Within r²SCAN, YPtAu in Cmcm is found to have a resistivity times mean free path along worst axis of 17.1 ×10⁻¹⁶ Ω m².
Within r²SCAN, Ni2AlSi in P6_3/mmc, #194 is found to have a resistivity times mean free path along worst axis of 16.4 ×10⁻¹⁶ Ω m².
YMg9Zn2 in I4_1/amd, #141 was studied in r²SCAN, where its resistivity times mean free path along worst axis equals 25.1 ×10⁻¹⁶ Ω m².
Within r²SCAN, Sr2Pt4AuGe3 in P-4m2, #115 is found to have a resistivity times mean free path along worst axis of 31.4 ×10⁻¹⁶ Ω m².
Within r²SCAN, PaTcPO in P4/nmm is found to have a resistivity times mean free path along worst axis of 148 ×10⁻¹⁶ Ω m² and a spin polarisation of current of -27 %.
Within r²SCAN, YCo2GaC in Cmcm, #63 is found to have a resistivity times mean free path along worst axis of 26.4 ×10⁻¹⁶ Ω m².
Within r²SCAN, La2Ni4CuGe3 in P-4m2 is found to have a resistivity times mean free path along worst axis of 21.7 ×10⁻¹⁶ Ω m².
LiCaGe in Pnma, #62 was studied in r²SCAN, where its resistivity times mean free path along worst axis equals 37.1 ×10⁻¹⁶ Ω m².
Within r²SCAN, SrCu4Si2 in Cmmm, #65 is found to have a resistivity times mean free path along worst axis of 12.0 ×10⁻¹⁶ Ω m².
Within r²SCAN, Nb4Ir5In in P4/mmm, #123 is found to have a resistivity times mean free path along worst axis of 11.3 ×10⁻¹⁶ Ω m².
Ba8RhPd2Ag in P2/m, #10 was studied in r²SCAN, where its resistivity times mean free path along worst axis equals 117 ×10⁻¹⁶ Ω m².
Within r²SCAN, LaAlSn in P-6m2 is found to have a resistivity times mean free path along worst axis of 83.1 ×10⁻¹⁶ Ω m².
Within r²SCAN, Zn8Ga2Al in C2/m, #12 is found to have a resistivity times mean free path along worst axis of 13.8 ×10⁻¹⁶ Ω m².
Pd5Pt2Cu in Immm, #71 was studied in r²SCAN, where its resistivity times mean free path along worst axis equals 6.05 ×10⁻¹⁶ Ω m².
Within r²SCAN, SrIrPdSn2 in P4/nmm, #129 is found to have a resistivity times mean free path along worst axis of 34.7 ×10⁻¹⁶ Ω m².
Ca2YMg3 in P4/mmm, #123 was studied in r²SCAN, where its resistivity times mean free path along worst axis equals 15.4 ×10⁻¹⁶ Ω m² and its spin polarisation of current equals -4 %.